Calculated properties

[PBE] CrNbN2 [P4/mmm], uniaxial [001] strain of +1.6%: magnetization M = 0.6 μB per atom
[PET-OMat-S (machine-learned potential)] SnSi3C2Ge2 [P3m1]: frequency of the lowest Γ-point optical mode (negative values denote imaginary frequencies) = 61.53 cm^-1
[LDA] Ba3Sn2As4 [P2_1/c], uniaxial [001] strain of +3.6% (remark: doubtful: the k-points may have missed a band edge, or a crossing of bands): CBM effective mass = 0.60 m₀
[PBE] KHF2 [I4/mcm], biaxial ε∥ = -2.4%, (110) plane: strain energy = 3.119 meV/atom, mean in-plane normal stress in the tension-positive convention = -1.552 GPa